DFT results

Compound  System  Theory  Si–N(leaving group) distance [Å]  new Si–F bond length [Å]  Angle θ between the newly formed bond and the bond to the leaving group (LG) [°]
IM2 along the aqueous-phase pathway for Si–N bond breaking by the HF2⁻ anion in the Si(OH)3-NHSiH3 cluster model of silicon nitride  no further explicit waters, etchant at 1 mol/L, associative path; at this point: adduct  B3LYP-D4/C-PCM  2.010  1.712  176